Simulation summary

With LAK on r2SCAN geometries, we obtain for an In atom (bonded to 6 O at 2.10 to 2.28 Å) in low-density amorphous InGaZnO4 (5.53 g/cm³) (no defects, quench #8) (remark: such values missed their lab check, which had only other elements; a learned potential made the glass) a ¹¹⁵In quadrupole coupling C_Q (eQV_zz/h) of -129 MHz.
With r²SCAN, we obtain for an In atom (bonded to 5 O at 2.04 to 2.30 Å) in a-InGaZnO (In:Ga:Zn = 4:1:1) (no defects, quench #2) (remark: such values missed their lab check, which had only other elements; a learned potential made the glass) a ¹¹⁵In quadrupole coupling C_Q (eQV_zz/h) of 339 MHz and a η (EFG) of 0.44.